Simulation summary

crystal, symmetry, system, theory, remark, result
Al1 Ga1 Mg1 O4, C2/m, "Sn-on-Ga substitution (Sn_Ga), 1 out of 6", LDA, doubtful, net spin moment of the cell 0.005 μB; largest spin moment on one atom 0.001 μB
Cu1 Pt1, I4₁/amd, "(001) slab, 20.9 Å slab", WC, doubtful: it includes the strain energy of another functional's geometry, surface energy 2.09 J/m²
ordered WS₀.₂₅Te₁.₇₅, P3m1, "As-on-Te substitution (As_Te) (site 1 of 7), 1 out of 28", LDA, doubtful: it includes the strain energy of another functional's geometry, substitution energy 0.69 eV
Ba1 Ni1 O2, Cmcm, "(100) slab, 14.1 Å slab", r²SCAN+rVV10, -, electron affinity 3.03 eV